Calculated properties

Formula	Symmetry	Method	Enthalpy of mixing ΔH$_{mix}$ from the Cm end members Cu$_2$CdGeSeTe$_3$ and Cu$_2$CdGeSTe$_3$ [meV/atom]
ordered Cu₂CdGeSe₀.₅S₀.₅Te₃	Cm, monoclinic	r2SCAN meta-GGA	0.886